Ti$_{2}$AuAs$_{3}$ in P$\bar{4}$m2, tetragonal / DFT-HSE06 / electronic density of states near the Fermi level (within about 0.2 eV): 0.361 states/eV per atom
ordered Sc$_{2}$In$_{0.5}$Al$_{0.5}$ in P$\bar{6}$m2, hexagonal, +4.5% shear strain between [0001] and [1-100] / DFT-HSE06 / electronic density of states near the Fermi level (within about 0.2 eV): 0.965 states/eV per atom / E$_{strain}$: 7.310 meV/atom / shear stress: 2.311 GPa
NiMnFe in I4mm, tetragonal / DFT (LDA) (remark: doubtful) / electronic density of states near the Fermi level (within about 0.2 eV): 1.351 states/eV per atom / Fermi-surface average of v$_{F}$: 2.466 10⁵ m/s / degree of spin polarisation around E$_{F}$: -14.52 % / largest local magnetic moment (spin contribution): 1.344 Bohr magnetons
SrAg2GaSi in I4mm / DFT-HSE06 / electronic density of states near the Fermi level (within about 0.2 eV): 0.318 states/eV per atom
CuWTi$_{2}$ in P4/mmm, tetragonal / DFT-HSE06 / electronic density of states near the Fermi level (within about 0.2 eV): 0.694 states/eV per atom / Fermi-surface average of v$_{F}$: 4.651 10⁵ m/s
ScMg$_{2}$ in Fd$\bar{3}$m, cubic / DFT-HSE06 / electronic density of states near the Fermi level (within about 0.2 eV): 0.816 states/eV per atom
La3CoSn in Pm-3m, +1.6% biaxial strain in the (111) plane / DFT (LDA) / electronic density of states near the Fermi level (within about 0.2 eV): 0.772 states/eV per atom / E$_{strain}$: 4.829 meV/atom / mean biaxial stress (tension positive): 1.696 GPa
Au$_{6}$PdCa in I4/mmm, tetragonal / HSEsol / electronic density of states near the Fermi level (within about 0.2 eV): 0.244 states/eV per atom
LuPd2Ag in P4/mmm / LDA (VWN) / electronic density of states near the Fermi level (within about 0.2 eV): 0.451 states/eV per atom / Fermi-surface average of v$_{F}$: 2.770 10⁵ m/s
A15 SnTa$_{3}$, -1.5% uniaxial strain along [111], other dimensions held / DFT-PBEsol / electronic density of states near the Fermi level (within about 0.2 eV): 1.148 states/eV per atom
CrB-type YSi, +3% biaxial strain in the (100) plane / DFT-PBEsol / electronic density of states near the Fermi level (within about 0.2 eV): 0.611 states/eV per atom / Fermi-surface average of v$_{F}$: 3.940 10⁵ m/s / E$_{strain}$: 21.26 meV/atom / mean biaxial stress (tension positive): 5.003 GPa
HfGeS in P4/nmm, tetragonal / r2SCAN-L / electronic density of states near the Fermi level (within about 0.2 eV): 0.165 states/eV per atom
NiZrHf$_{2}$ in P4/mmm, tetragonal / DFT-HSE06 / electronic density of states near the Fermi level (within about 0.2 eV): 0.719 states/eV per atom / Fermi-surface average of v$_{F}$: 3.673 10⁵ m/s
NiIr$_{2}$La$_{2}$ in Immm, orthorhombic / DFT-HSE06 / electronic density of states near the Fermi level (within about 0.2 eV): 0.369 states/eV per atom / modulus of rigidity (Hill average): 26.23 GPa / Young's modulus (Voigt–Reuss–Hill average): 73.30 GPa / polycrystalline Poisson's ratio ν (Hill average): 0.397 / longitudinal wave velocity of the polycrystalline aggregate: 3.656 km s⁻¹ / shear sound speed (polycrystalline): 1.511 km s⁻¹
MgHf2Zr in P4mm / DFT-PBEsol / electronic density of states near the Fermi level (within about 0.2 eV): 0.890 states/eV per atom / Fermi-surface average of v$_{F}$: 2.975 10⁵ m/s / modulus of rigidity (Hill average): 40.78 GPa / Young's modulus (Voigt–Reuss–Hill average): 104.5 GPa / c$_{11}$: 159.8 GPa / c$_{12}$: 33.02 GPa
SnAl$_{3}$Co$_{4}$ in P4/mmm, tetragonal, on the lattice of Co4Al3Ge / DFT (LDA) / electronic density of states near the Fermi level (within about 0.2 eV): 0.639 states/eV per atom / degree of spin polarisation around E$_{F}$: 5.14 % / largest local magnetic moment (spin contribution): 0.385 Bohr magnetons